| crystal | space group | system | theory | remark | cell spin magnetic moment [μB] | largest local magnetic moment (spin contribution) [μB] |
|---|---|---|---|---|---|---|
| Li2BiNbO6 | R-3 | zirconium incorporated on the niobium sublattice (Zr_Nb), on 1 of 4 sublattice sites | GGA-PBE | - | 0.988 | 0.061 |
| InGaN2 | R3m | neutral Ga vacancy, 28-atom cell | LDA | doubtful: the moment doesn't fit the electron count, so bands are partly filled on this k-mesh | 2.897 | 0.628 |
| MoWO6 | P4mm | neutral vacancy on the oxygen sublattice (V_O) (next to 1 Mo), 32-site supercell | GGA-PBE | doubtful | 0.444 | 0.162 |
| Na3SbSe3 | P2_13 | neutral vacancy on the antimony sublattice (V_Sb), 28-site supercell | GGA-PBE | - | 0.999 | 0.192 |
| GeSi2O6 | C2 | nitrogen incorporated on the oxygen sublattice (N_O) (site 3 of 3), 16.7% N substitution | LDA | - | 1 | 0.548 |
| K3Cl2Br | P-6m2 | neutral bromine self-interstitial (Br_i), 24-site supercell | LAK | doubtful | 0.333 | 0.097 |
| α-cristobalite SiO2 | - | neutral vacancy on the silicon sublattice (V_Si), 24-site supercell | RPBE | - | 4 | 0.768 |
| α-Si3N4 | - | carbon incorporated on the nitrogen sublattice (C_N) (site 2 of 4), on 1 of 16 sublattice sites | RPBE | doubtful | 0.500 | 0.344 |